Calculated properties

With HSE06, we obtain for Mg on Al's site next to Zr on Al's site in α-Al2O3 [R-3c] (charge +1, spin 1/2, about C1 symmetry, nucleus: O with 4 Al at 1.89 to 2.07 Å, 2.37 Å from the atom with the most spin) a smallest-magnitude principal value of the ¹⁷O hyperfine tensor of 11.4 MHz, an intermediate-magnitude principal value of the ¹⁷O hyperfine tensor of 11.6 MHz, a ¹⁷O A-tensor eigenvalue of largest magnitude of -138 MHz and a core spin-polarisation contribution to A_iso(¹⁷O) of 41.8 MHz.